Simulation summary

With TASK, we obtain for Xe (xenon) (#225) (P = 4 GPa) a calculated minimum direct energy gap of 9.770 eV. Experimentally, Xe (solid, Fm-3m) at ambient pressure has a band gap of 9.33 eV.